Computed values

formula; space group; case; method; result
MgAl2O4 spinel; Fd-3m; -3% biaxial strain in the (110) plane; DSH; calculated minimum direct band gap 9.237 eV
Na2NiZnO4; P2/m; -1.2% uniaxial strain along [100]; r2SCAN meta-GGA; lowest Γ-point phonon frequency excluding acoustic modes (imaginary reported as negative) 149.8 1/cm